crystal & case & method & remark & smallest-magnitude principal value of the ²⁹Si hyperfine tensor [MHz] & middle principal silicon-29 HFC value by magnitude [MHz] & ²⁹Si HF tensor principal value A$_{ii}$ (largest in magnitude) [MHz] \\
\hline
4H-SiC & silicon-titanium pair (Si$_{\mathrm{C}}$–Ti$_{\mathrm{Si}}$), 4H polytype, charge +1, spin 1/2, on the quasi-cubic site of C and the quasi-cubic site of Si, about C3v symmetry, nucleus: Si with 3 Si at 2.19 to 2.20 Å and 1 Ti at 2.49 Å, part of the defect and with the most spin & DFT-HSE06 & the isotropic part lacks core polarization & -72.3 & -72.3 & -229 \\
Si & zinc-chromium pair (Zn$_{\mathrm{Si}}$–Cr$_{\mathrm{i}}$), charge 0, spin 2, about Cs symmetry, nucleus: Si with 4 Si at 2.33 to 2.42 Å and 1 Cr at 2.54 Å, 2.54 Å from the atom with the most spin, mean of 2 alike & DFT-HSE06 & the isotropic part lacks core polarization & 6.02 & 6.85 & 9.18 \\